Calculated properties

At the PBEsol level, the O interstitial solute at the 77° (9 -5 -4 -3)/(-3 8 -5 -7) asymmetric GB in hcp-Ru (number 2 of 116 candidate sites, most stable first, ranked by a machine-learned force field, solute areal density 1.09 nm⁻²) (remark: not checked against measurements) shows a segregation energy from its most stable site in bulk Ru (negative if bound) of -2.43 eV.